Computed values

We ran r2SCAN+U on monoclinic IrVO5 (space group C2/c) and found that its maximum magnetic moment on an individual atom is 0.29 μ_B, its saturation magnetic polarisation Js is 0.00 T, its magnitude of the spin polarization at the Fermi level is 0.00 % and its magnetic energy difference ΔE = E_other − EFM (lowest-energy other order) is -4 meV per magnetic atom.